First-principles data

Compound & Space group & Case & Method & Calculated min. direct gap [eV] & measured \\
\hline
Ti$_{2}$Pb$_{3}$O$_{7}$ & I4/mmm, No. 139 & constrained to the Pb$_{3}$Zr$_{2}$O$_{7}$ lattice & HSE03 & 3.029 & - \\
rutile GeO2 & P42/mnm & - & DFT (PBE) & 0.559 & band gap 4.68 eV (rutile) \\